Calculated properties

| Formula | Space group | Case | Theory | Remark | Result |
|---|---|---|---|---|---|
| cubic strontium titanate | Pm-3m | Cr_i | HSE | this charge state isn't settled | nearest-neighbour Cr–O distance, charge state +5 1.58 angstrom; nearest-neighbour Cr–O distance, charge state +4 1.66 angstrom; nearest-neighbour Cr–O distance, charge state +3 1.86 angstrom; nearest-neighbour Cr–O distance, charge state +2 1.94 angstrom |
| ordered Hf0.5Zr0.5O2 | Cmmm | Cr_Hf | DD-RSH-CAM | - | nearest-neighbour Cr–O distance, charge state +2 1.96 angstrom; magnitude of the Cr displacement from its lattice site for defect charge +2 0.10 angstrom; nearest-neighbour Cr–O distance, charge state -1 2.04 angstrom; magnitude of the Cr displacement from its lattice site for defect charge -1 0.00 angstrom; nearest-neighbour Cr–O distance, charge state -2 2.13 angstrom; magnitude of the Cr displacement from its lattice site for defect charge -2 0.00 angstrom |
| A-type lanthanum oxide | - | Cr_La | DD-RSH-CAM | - | nearest-neighbour Cr–O distance, charge state +3 1.60 angstrom; magnitude of the Cr displacement from its lattice site for defect charge +3 0.73 angstrom; nearest-neighbour Cr–O distance, charge state +2 1.64 angstrom; magnitude of the Cr displacement from its lattice site for defect charge +2 0.77 angstrom; nearest-neighbour Cr–O distance, charge state +1 1.76 angstrom; magnitude of the Cr displacement from its lattice site for defect charge +1 0.75 angstrom |
| rhombohedral BaTiO3 | R3m | Cr on Ti's site | HSE | this charge state isn't settled | nearest-neighbour Cr–O distance, charge state -1 2.00 angstrom; magnitude of the Cr displacement from its lattice site for defect charge -1 0.12 angstrom |
| monoclinic zirconia | P2_1/c | Cr_i | HSE | - | nearest-neighbour Cr–O distance, charge state +4 1.78 angstrom; nearest-neighbour Cr–O distance, charge state +3 1.90 angstrom; nearest-neighbour Cr–O distance, charge state +2 1.93 angstrom; nearest-neighbour Cr–O distance, charge state +1 1.97 angstrom; nearest-neighbour Cr–O distance, charge state 0 1.99 angstrom; nearest-neighbour Cr–O distance, charge state -1 2.00 angstrom |